SrBiBO4 (space group C2/m) | r²SCAN+D3(BJ)-ATM | lowest optical phonon at the zone centre (negative if imaginary) 47.63 cm⁻¹ | mean electronic relative permittivity 4.031 | long-wavelength refractive index (mean over directions) 2.008
NbTi₂Ru (space group P4/mmm) | r²SCAN+rVV10 | volume 16 Å³/atom